Simulation summary

InHfF5 [Imm2] by r2SCAN → average electron effective mass 0.75 mₑ
LiInS2 (lithium thioindate) [P3m1, #156] by LDA → average electron effective mass 0.55 mₑ
MgGa2PbN4 [I-42m, #121] by WC → average electron effective mass 0.08 mₑ
CsGeTlCl6 [P312, #149] by r2SCAN → average electron effective mass 1.72 mₑ